Computed values

crystal & symmetry & theory & remark & formation energy [eV/atom] \\
\hline
LaNi$_2$BiC & Cmcm, No. 63 & MACE-MPA-0 (machine-learned potential) & - & -0.22 \\
RaAl2Br6 & R3 & rev-vdW-DF2 & doubtful: it includes the strain energy of another functional's geometry & -1.58 \\
lanthanum tantalate & Cmc2$_1$, No. 36 & HSE06 & - & -3.40 \\
Mg3Zn2STe4 & Cm & PET-MAD-S 1.6 (machine-learned potential) & - & -0.97 \\
Sc$_4$In$_2$C & I4/mmm, No. 139 & r2SCAN & - & -0.59 \\
Ca$_2$MgSnN & P4/mmm, No. 123 & PBEsol & - & -0.78 \\
Nb$_3$Te & Pm$\bar{3}$n, No. 223 & PBEsol & - & -0.24 \\
K$_2$BaMnBr$_6$ & P$\bar{3}$m1, No. 164 & PBEsol & - & -1.65 \\
K$_4$H$_3$F & I4/mmm, No. 139 & r2SCAN & - & -0.94 \\
TeAsF & P3m1 & BEEF-vdW & - & -0.86 \\
CuPtAgAl & F$\bar{4}$3m, No. 216 & WC & - & -0.31 \\
BaAl$_2$B$_2$O$_7$ & R32, No. 155 & SevenNet-0+D3(BJ) (machine-learned potential) & - & -2.90 \\